BaBiO2Cl (Cmcm) by r²SCAN => G 21 GPa, tensile modulus 54 GPa
Ti₂HfC₂Sb₂ (R3̄m) by r²SCAN => G 30 GPa, tensile modulus 77 GPa
trigonal Y₂O₂S by r²SCAN => G 71 GPa, tensile modulus 179 GPa
NbNaSiO₅ (P2₁/c) by r²SCAN => G 54 GPa, tensile modulus 135 GPa
V₄Ta₂CsSb₆ (C2/m) by r2SCAN+rVV10 => G 28 GPa, tensile modulus 68 GPa
Ni2Pt (I4/mmm) by r²SCAN => G 85 GPa, tensile modulus 227 GPa
Rh₆Ca₂Li₆As₇ (P6̄) by r2SCAN+rVV10 => G 45 GPa, tensile modulus 117 GPa
In₂HgS₄ thiospinel by r²SCAN => G 23 GPa, tensile modulus 62 GPa
OsNbTi₄ (C2/m) by r²SCAN => G 64 GPa, tensile modulus 170 GPa
nevskite (BiSe) (P-3m1) by r2SCAN+D4 => G 17 GPa, tensile modulus 44 GPa
Ta₄Cu₃O₁₂ (C2/m) by r²SCAN => G 32 GPa, tensile modulus 85 GPa
Mo₃NbAl₈N₁₆H₈ (Pmm2) by r²SCAN => G 54 GPa, tensile modulus 131 GPa
Pt₂Pd₅Fe₂ (C2/m) by r²SCAN => G 70 GPa, tensile modulus 187 GPa
Bi₃InZr₅ (P6₃/mcm) by r²SCAN => G 56 GPa, tensile modulus 142 GPa
LuF₃ (P3̄c1) by r²SCAN => G 63 GPa, tensile modulus 166 GPa
PtGeSe (P2₁3) by r²SCAN => G 79 GPa, tensile modulus 197 GPa